First-principles data

isolated neutral Ti–Mo atom pair, lowest electronic state found, head-on collision, by centre-of-mass energy | scalar-relativistic MP2 (remark: not checked against measurements) | minimum internuclear distance at a collision energy of 100 eV: 0.998 Å | minimum internuclear distance at a collision energy of 300 eV: 0.798 Å | minimum internuclear distance at a collision energy of 1000 eV: 0.580 Å | minimum internuclear distance at a collision energy of 3000 eV: 0.3991 Å
isolated neutral Ag–Cs atom pair, lowest electronic state found, head-on collision, by centre-of-mass energy | scalar-relativistic LDA (remark: not checked against measurements) | minimum internuclear distance at a collision energy of 1000 eV: 0.727 Å | minimum internuclear distance at a collision energy of 3000 eV: 0.526 Å
isolated neutral Cs–Pt atom pair, lowest electronic state found, head-on collision, by centre-of-mass energy | scalar-relativistic CCSD(T) (remark: not checked against measurements) | minimum internuclear distance at a collision energy of 300 eV: 1.033 Å | minimum internuclear distance at a collision energy of 3000 eV: 0.571 Å
an isolated pair of neutral Ne and La atoms, lowest electronic state found, head-on collision, by centre-of-mass energy | scalar-relativistic LDA (remark: not checked against measurements) | minimum internuclear distance at a collision energy of 1000 eV: 0.507 Å | minimum internuclear distance at a collision energy of 3000 eV: 0.3396 Å
isolated neutral N–Ar atom pair, lowest electronic state found, head-on collision, by centre-of-mass energy | scalar-relativistic r²SCAN (remark: not checked against measurements) | minimum internuclear distance at a collision energy of 1000 eV: 0.3289 Å | minimum internuclear distance at a collision energy of 3000 eV: 0.1978 Å
an isolated pair of neutral P and Y atoms, lowest electronic state found, head-on collision, by centre-of-mass energy | scalar-relativistic PBE0 (remark: not checked against measurements) | minimum internuclear distance at a collision energy of 1 eV: 1.807 Å | minimum internuclear distance at a collision energy of 3 eV: 1.724 Å | minimum internuclear distance at a collision energy of 10 eV: 1.546 Å | minimum internuclear distance at a collision energy of 30 eV: 1.313 Å | minimum internuclear distance at a collision energy of 100 eV: 1.036 Å | minimum internuclear distance at a collision energy of 300 eV: 0.769 Å
an isolated pair of neutral Na and Nb atoms, lowest electronic state found, head-on collision, by centre-of-mass energy | scalar-relativistic r²SCAN (remark: not checked against measurements) | minimum internuclear distance at a collision energy of 1 eV: 2.118 Å | minimum internuclear distance at a collision energy of 3 eV: 1.870 Å | minimum internuclear distance at a collision energy of 10 eV: 1.536 Å | minimum internuclear distance at a collision energy of 30 eV: 1.261 Å | minimum internuclear distance at a collision energy of 100 eV: 0.951 Å | minimum internuclear distance at a collision energy of 300 eV: 0.698 Å
an isolated pair of neutral Ar atoms, lowest electronic state found, head-on collision, by centre-of-mass energy | scalar-relativistic MP2 (remark: the same calculation in r2SCAN missed its lab check on noble gases' repulsion below 80 eV; less sure, as one determinant describes the pair poorly) | minimum internuclear distance at a collision energy of 100 eV: 0.987 Å | minimum internuclear distance at a collision energy of 3000 eV: 0.2936 Å
isolated neutral Fe–Kr atom pair, lowest electronic state found, head-on collision, by centre-of-mass energy | scalar-relativistic ωB97M-V (remark: not checked against measurements) | minimum internuclear distance at a collision energy of 1 eV: 2.315 Å | minimum internuclear distance at a collision energy of 3 eV: 1.928 Å | minimum internuclear distance at a collision energy of 10 eV: 1.595 Å | minimum internuclear distance at a collision energy of 30 eV: 1.314 Å | minimum internuclear distance at a collision energy of 100 eV: 1.030 Å | minimum internuclear distance at a collision energy of 300 eV: 0.801 Å
isolated neutral Mg–Ba atom pair, lowest electronic state found, head-on collision, by centre-of-mass energy | scalar-relativistic CCSD(T) (remark: not checked against measurements) | minimum internuclear distance at a collision energy of 1 eV: 2.962 Å | minimum internuclear distance at a collision energy of 3 eV: 2.357 Å | minimum internuclear distance at a collision energy of 10 eV: 1.824 Å | minimum internuclear distance at a collision energy of 30 eV: 1.455 Å | minimum internuclear distance at a collision energy of 100 eV: 1.070 Å | minimum internuclear distance at a collision energy of 300 eV: 0.789 Å
isolated neutral Co–Br atom pair, lowest electronic state found, head-on collision, by centre-of-mass energy | scalar-relativistic r²SCAN (remark: not checked against measurements; r2SCAN's free Co atom has a configuration that isn't the lowest in CCSD(T)) | minimum internuclear distance at a collision energy of 1 eV: 1.659 Å | minimum internuclear distance at a collision energy of 3 eV: 1.592 Å | minimum internuclear distance at a collision energy of 10 eV: 1.446 Å | minimum internuclear distance at a collision energy of 30 eV: 1.247 Å | minimum internuclear distance at a collision energy of 100 eV: 1.004 Å
an isolated pair of neutral Sc and Nb atoms, lowest electronic state found, head-on collision, by centre-of-mass energy | scalar-relativistic PBE0 (remark: not checked against measurements) | minimum internuclear distance at a collision energy of 1 eV: 1.726 Å | minimum internuclear distance at a collision energy of 3 eV: 1.635 Å | minimum internuclear distance at a collision energy of 10 eV: 1.478 Å | minimum internuclear distance at a collision energy of 30 eV: 1.285 Å | minimum internuclear distance at a collision energy of 100 eV: 1.033 Å | minimum internuclear distance at a collision energy of 300 eV: 0.806 Å
an isolated pair of neutral Rb and Ir atoms, lowest electronic state found, head-on collision, by centre-of-mass energy | scalar-relativistic LDA (remark: not checked against measurements; lacks spin-orbit coupling, which matters here) | minimum internuclear distance at a collision energy of 1 eV: 1.844 Å | minimum internuclear distance at a collision energy of 3 eV: 1.755 Å | minimum internuclear distance at a collision energy of 10 eV: 1.605 Å | minimum internuclear distance at a collision energy of 30 eV: 1.413 Å | minimum internuclear distance at a collision energy of 100 eV: 1.168 Å
isolated neutral As–Te atom pair, lowest electronic state found, head-on collision, by centre-of-mass energy | scalar-relativistic Hartree-Fock (remark: not checked against measurements) | minimum internuclear distance at a collision energy of 1000 eV: 0.667 Å | minimum internuclear distance at a collision energy of 3000 eV: 0.4705 Å
an isolated pair of neutral Ti and As atoms, lowest electronic state found, head-on collision, by centre-of-mass energy | scalar-relativistic MP2 (remark: not checked against measurements) | minimum internuclear distance at a collision energy of 100 eV: 1.016 Å | minimum internuclear distance at a collision energy of 300 eV: 0.771 Å | minimum internuclear distance at a collision energy of 1000 eV: 0.535 Å | minimum internuclear distance at a collision energy of 3000 eV: 0.3736 Å
isolated neutral Be–Ni atom pair, lowest electronic state found, head-on collision, by centre-of-mass energy | scalar-relativistic ωB97M-V (remark: not checked against measurements) | minimum internuclear distance at a collision energy of 1 eV: 1.395 Å | minimum internuclear distance at a collision energy of 3 eV: 1.271 Å | minimum internuclear distance at a collision energy of 10 eV: 1.071 Å | minimum internuclear distance at a collision energy of 30 eV: 0.867 Å | minimum internuclear distance at a collision energy of 100 eV: 0.654 Å | minimum internuclear distance at a collision energy of 300 eV: 0.4663 Å
isolated neutral Ne–S atom pair, lowest electronic state found, head-on collision, by centre-of-mass energy | scalar-relativistic PBE0 (remark: not checked against measurements) | minimum internuclear distance at a collision energy of 1 eV: 2.054 Å | minimum internuclear distance at a collision energy of 3 eV: 1.668 Å | minimum internuclear distance at a collision energy of 10 eV: 1.271 Å | minimum internuclear distance at a collision energy of 30 eV: 1.015 Å | minimum internuclear distance at a collision energy of 100 eV: 0.774 Å | minimum internuclear distance at a collision energy of 300 eV: 0.576 Å
isolated neutral Ag–Hf atom pair, lowest electronic state found, head-on collision, by centre-of-mass energy | scalar-relativistic CCSD(T) (remark: not checked against measurements; lacks spin-orbit coupling, which matters here) | minimum internuclear distance at a collision energy of 1 eV: 2.067 Å | minimum internuclear distance at a collision energy of 3 eV: 1.928 Å | minimum internuclear distance at a collision energy of 10 eV: 1.700 Å | minimum internuclear distance at a collision energy of 30 eV: 1.457 Å | minimum internuclear distance at a collision energy of 100 eV: 1.187 Å
isolated neutral Al–La atom pair, lowest electronic state found, head-on collision, by centre-of-mass energy | scalar-relativistic LDA (remark: not checked against measurements) | minimum internuclear distance at a collision energy of 1000 eV: 0.549 Å | minimum internuclear distance at a collision energy of 3000 eV: 0.3708 Å
isolated neutral B–O atom pair, lowest electronic state found, head-on collision, by centre-of-mass energy | scalar-relativistic Hartree-Fock (remark: not checked against measurements) | minimum internuclear distance at a collision energy of 1 eV: 0.912 Å | minimum internuclear distance at a collision energy of 3 eV: 0.885 Å | minimum internuclear distance at a collision energy of 10 eV: 0.818 Å | minimum internuclear distance at a collision energy of 30 eV: 0.711 Å | minimum internuclear distance at a collision energy of 100 eV: 0.544 Å | minimum internuclear distance at a collision energy of 300 eV: 0.3503 Å
isolated neutral Ni–Ba atom pair, lowest electronic state found, head-on collision, by centre-of-mass energy | scalar-relativistic r²SCAN (remark: not checked against measurements) | minimum internuclear distance at a collision energy of 1 eV: 1.736 Å | minimum internuclear distance at a collision energy of 3 eV: 1.661 Å | minimum internuclear distance at a collision energy of 10 eV: 1.511 Å | minimum internuclear distance at a collision energy of 30 eV: 1.317 Å | minimum internuclear distance at a collision energy of 100 eV: 1.076 Å | minimum internuclear distance at a collision energy of 300 eV: 0.863 Å
isolated neutral Cr–Cs atom pair, lowest electronic state found, head-on collision, by centre-of-mass energy | scalar-relativistic PBE0 (remark: not checked against measurements) | minimum internuclear distance at a collision energy of 1000 eV: 0.618 Å | minimum internuclear distance at a collision energy of 3000 eV: 0.4411 Å
isolated neutral Ar–Pt atom pair, lowest electronic state found, head-on collision, by centre-of-mass energy | scalar-relativistic PBE0 (remark: not checked against measurements; lacks spin-orbit coupling, which matters here) | minimum internuclear distance at a collision energy of 1 eV: 1.968 Å | minimum internuclear distance at a collision energy of 3 eV: 1.791 Å | minimum internuclear distance at a collision energy of 10 eV: 1.570 Å | minimum internuclear distance at a collision energy of 30 eV: 1.342 Å | minimum internuclear distance at a collision energy of 100 eV: 1.076 Å
isolated neutral S–Sc atom pair, lowest electronic state found, head-on collision, by centre-of-mass energy | scalar-relativistic Hartree-Fock (remark: not checked against measurements) | minimum internuclear distance at a collision energy of 1 eV: 1.744 Å | minimum internuclear distance at a collision energy of 3 eV: 1.664 Å | minimum internuclear distance at a collision energy of 10 eV: 1.492 Å | minimum internuclear distance at a collision energy of 30 eV: 1.242 Å | minimum internuclear distance at a collision energy of 100 eV: 0.951 Å | minimum internuclear distance at a collision energy of 300 eV: 0.704 Å